Computed values

Within r2SCAN+rVV10, ZrTeSe2 [P21/m] is found to have a total DOS at the Fermi energy calculated with SOC of 0.04 per eV per atom. Within r2SCAN, CoRh6Pt5 [Immm] is found to have a total DOS at the Fermi energy calculated with SOC of 1.16 per eV per atom and a spin-orbit-corrected cohesive energy E_coh of 5.20 eV per atom. Rh3Bi12Cl2 [Fddd] was studied in r2SCAN+rVV10, where its total DOS at the Fermi energy calculated with SOC equals 0.14 per eV per atom. Ni3Ir2Zn2 [C2/m] was studied in r2SCAN, where its total DOS at the Fermi energy calculated with SOC equals 0.85 per eV per atom and its spin-orbit-corrected cohesive energy E_coh equals 4.29 eV per atom. Within r2SCAN, V8Ir [I4/mmm] is found to have a total DOS at the Fermi energy calculated with SOC of 1.09 per eV per atom and a spin-orbit-corrected cohesive energy E_coh of 5.08 eV per atom. Within r2SCAN+rVV10, LaAuSbS [R-3m] is found to have a total DOS at the Fermi energy calculated with SOC of 0.24 per eV per atom. La6CuSn2 [P-62m] was studied in r2SCAN, where its total DOS at the Fermi energy calculated with SOC equals 0.76 per eV per atom. Within r2SCAN, LaYPtAu [Amm2] is found to have a total DOS at the Fermi energy calculated with SOC of 0.62 per eV per atom. Hf2ZrNi2Pd2Sb4 [Pm] was studied in r2SCAN, where its total DOS at the Fermi energy calculated with SOC equals 0.24 per eV per atom. Co4NiPt5 [P4/mmm] was studied in r2SCAN, where its total DOS at the Fermi energy calculated with SOC equals 0.82 per eV per atom and its spin-orbit-corrected cohesive energy E_coh equals 5.01 eV per atom. Within r2SCAN, VRe [Pm-3m] is found to have a total DOS at the Fermi energy calculated with SOC of 0.38 per eV per atom. Within r2SCAN, Fe3PtAs8 [P2/m] is found to have a total DOS at the Fermi energy calculated with SOC of 0.19 per eV per atom. Ba6Pt3Au [P21/m] was studied in r2SCAN, where its total DOS at the Fermi energy calculated with SOC equals 0.63 per eV per atom. TaNb4Sn [C2/m] was studied in r2SCAN, where its total DOS at the Fermi energy calculated with SOC equals 1.02 per eV per atom. Within r2SCAN, SrAg2SnGe [I4mm] is found to have a total DOS at the Fermi energy calculated with SOC of 0.30 per eV per atom. BaAu3Ga [I4mm] was studied in r2SCAN, where its total DOS at the Fermi energy calculated with SOC equals 0.44 per eV per atom. Hf4CoCuAs2 [Pm] was studied in r2SCAN, where its total DOS at the Fermi energy calculated with SOC equals 0.52 per eV per atom. Ti4RhIr [C2/m] was studied in r2SCAN, where its total DOS at the Fermi energy calculated with SOC equals 0.40 per eV per atom and its spin-orbit-corrected cohesive energy E_coh equals 5.76 eV per atom. Within r2SCAN, Ti4IrAl [C2/m] is found to have a total DOS at the Fermi energy calculated with SOC of 0.65 per eV per atom and a spin-orbit-corrected cohesive energy E_coh of 5.28 eV per atom. ordered Hf0.75Ti0.25Ir3 [P4/mmm] was studied in r2SCAN, where its total DOS at the Fermi energy calculated with SOC equals 0.67 per eV per atom and its spin-orbit-corrected cohesive energy E_coh equals 7.04 eV per atom. HgAlSe2 [I4/mcm] was studied in r2SCAN+rVV10, where its total DOS at the Fermi energy calculated with SOC equals 0.30 per eV per atom. AgTeF6 [P-31c] was studied in r2SCAN, where its total DOS at the Fermi energy calculated with SOC equals 0.24 per eV per atom. Ce4PaO10 [I4/m] was studied in r2SCAN, where its total DOS at the Fermi energy calculated with SOC equals 0.82 per eV per atom. Within r2SCAN, Ac4AgO7 [C2/m] is found to have a total DOS at the Fermi energy calculated with SOC of 0.05 per eV per atom.